Computed values

When Rb2NaRhI5Br (#8) is calculated with PBEsol, the formation energy per atom is -1.15 eV atom⁻¹.
When CaMg5Se6 (#12) (pressure: 8 GPa) is calculated with r²SCAN, the cell volume per atom is 19.3 Å3/atom.